We ran ωB97M-V//ωB97X-D3(BJ) on bond cleavage in gaseous ZrCl$_{2}$I⁻ yielding ZrClI⁻ and a neutral Cl atom (remark: not checked against measurements; a ground state's spin is unsure) and found that its ΔE of dissociation at 0 K is 5.18 eV.

We ran ωB97M-V//ωB97X-D3(BJ) on the gas-phase dissociation SbH2(NEtMe)⁺ → SbH2⁺ + NEtMe (remark: not checked against measurements; the ion is at best metastable) and found that its ΔE of dissociation at 0 K is 3.12 eV.

When the gas-phase dissociation Ni(CO)2(SMe2)⁺ → Ni(CO)(SMe2) + CO⁺ is calculated with ωB97M-V//ωB97X-D3(BJ) (remark: not checked against measurements; the double hybrid and the other functionals disagree), the ΔE of dissociation at 0 K is 8.97 eV.

We ran ωB97M-V//ωB97X-D3(BJ) on the gas-phase dissociation MgMeCl⁻ → MgMe⁻ + Cl (remark: not checked against measurements) and found that its ΔE of dissociation at 0 K is 4.49 eV.

We ran ωB97M-V//ωB97X-D3(BJ) on the gas-phase dissociation Sn(SMe)4⁺ → Sn(SMe)3⁺ + SMe (remark: not checked against measurements) and found that its ΔE of dissociation at 0 K is 1.15 eV.

When gas-phase cleavage of the parent ion BrNO⁺ into the fragment ion NBr⁺ and atomic O is calculated with ωB97M-V//ωB97X-D3(BJ) (remark: not checked against measurements), the ΔE of dissociation at 0 K is 6.10 eV.

When the gas-phase dissociation GeH3(CF3)⁺ → GeH3 + CF3⁺ is calculated with ωB97M-V//ωB97X-D3(BJ) (remark: not checked against measurements), the ΔE of dissociation at 0 K is 1.77 eV.

When the gas-phase fragmentation of LaCl$_{3}$(C$_{2}$H$_{4}$)⁺ to Cl⁺ and neutral LaCl$_{2}$(C$_{2}$H$_{4}$) is calculated with ωB97M-V//ωB97X-D3(BJ) (remark: not checked against measurements), the ΔE of dissociation at 0 K is 8.23 eV.

When the gas-phase dissociation SnMe3(SiCl3)⁻ → SnMe2(SiCl3)⁻ + CH3 is calculated with ωB97M-V//ωB97X-D3(BJ) (remark: not checked against measurements), the ΔE of dissociation at 0 K is 0.83 eV.

When the gas-phase dissociation AlMe2(NHMe)⁺ → AlMe(NHMe)⁺ + CH3 is calculated with ωB97M-V//ωB97X-D3(BJ) (remark: not checked against measurements), the ΔE of dissociation at 0 K is 1.64 eV.

When the gas-phase dissociation Me2NNH2⁺ → CH3N(CH2)NH2 + H⁺ (parent molecule: 1,1-dimethylhydrazine) is calculated with ωB97M-V//ωB97X-D3(BJ) (remark: not checked against measurements), the ΔE of dissociation at 0 K is 10.18 eV.

We ran ωB97M-V//ωB97X-D3(BJ) on the gas-phase dissociation SiH3(OtBu)⁺ → SiH3⁺ + OtBu (remark: not checked against measurements) and found that its ΔE of dissociation at 0 K is 3.25 eV.

When the gas-phase dissociation MgCp(SMe)⁺ → MgCp + SMe⁺ is calculated with ωB97M-V//ωB97X-D3(BJ) (remark: not checked against measurements), the ΔE of dissociation at 0 K is 4.46 eV.

We ran ωB97M-V//ωB97X-D3(BJ) on the gas-phase dissociation P(tBu)Cl2⁻ → PCl2⁻ + tBu (remark: not checked against measurements) and found that its ΔE of dissociation at 0 K is 1.88 eV.

When the gas-phase fragmentation of CF$_{3}$CH$_{2}$I⁺ to H⁺ and neutral CF$_{3}$CHI (parent molecule: 1,1,1-trifluoro-2-iodoethane) is calculated with ωB97M-V//ωB97X-D3(BJ) (remark: not checked against measurements), the ΔE of dissociation at 0 K is 7.97 eV.

When the gas-phase dissociation SiF3(SH)⁻ (in loosely held pieces) → SiF3⁻ + SH is calculated with ωB97M-V//ωB97X-D3(BJ) (remark: not checked against measurements), the ΔE of dissociation at 0 K is 1.67 eV.